{"formula": "oxygen at the Σ7 (0001) twist grain boundary in hexagonal close-packed ruthenium", "case": "minimum-energy interstitial configuration, one solute per 1.33 nm²", "xc": "r²SCAN", "remark": "this method missed its lab check", "segregation energy with respect to the interstitial solute in bulk Ru (negative if bound) [eV]": -1.23}